4H-silicon carbide, C-site Hf (Hf_C), 4H phase, 1×10²⁰ cm⁻³ of off-center Hf_C(h) in the +2 charge state, akin to a vacancy-interstitial complex, without electron-phonon scattering, orientationally averaged by PBEsol (partly with r2SCAN force constants) + T-matrix and Boltzmann transport (remark: the same calculation in r2SCAN missed its lab check on dopants that give free carriers; the defect's scattering is probably a little low; from a small supercell, whose images affect the defect strongly) -> lattice thermal conductivity κL at room temperature for a boundary mean free path of 20 nm 18.5 W/(m K), lattice thermal conductivity κL at room temperature for a boundary mean free path of 100 nm 30.6 W/(m K), lattice thermal conductivity κL at room temperature for a boundary mean free path of 1000 nm 42.5 W/(m K)